DFT results

compound & space group & system & method & calculated band gap [eV] \\
\hline
Sr2InVO6 & Fm-3m & - & DFT (LDA) & 1.71 \\
HgMg2SeTe2 & P3m1 & +2.4% biaxial strain in the (0001) plane & DFT (LDA) & 0.24 \\